Computed values

When Zr3Co2PdAl3 in P-62m is calculated with MACE-MPA-0 (machine-learned potential), the GH is 47.94 GPa, the Young's modulus E in the Hill approximation is 128.9 GPa, the elastic stiffness constant C11 is 209.6 GPa, the elastic stiffness constant C12 is 93.13 GPa, the elastic stiffness constant C13 is 125.3 GPa and the elastic stiffness constant C33 is 144.4 GPa.